Computed values

crystal & space group & functional & real relative permittivity (n² − k²) at 633 nm & imaginary part of the dielectric function at 633 nm \\
\hline
tetragonal BaPtAuSn2 intermetallic & No. 129 & r2SCAN & -9.4 & 15 \\
LaCo2P2 & P4/nmm & r2SCAN & 4.4 & 15 \\
trigonal LaMgCu2Ga2 intermetallic & No. 164 & r2SCAN & -1.7 & 13 \\
tetragonal MgPt5Te (magnesium platinum telluride) & No. 123 & r2SCAN & -15 & 35 \\
Ni7InSb2 & I4/mmm & r2SCAN & -11 & 16 \\
tetragonal Sr2Cu4AgAs3 (strontium copper silver arsenide) & No. 115 & r2SCAN & 6.0 & 17 \\
cubic TiNi7 intermetallic & No. 225 & r2SCAN & -8.2 & 28 \\
tetragonal MgZr2Pt9 intermetallic & No. 123 & r2SCAN & 15 & 39 \\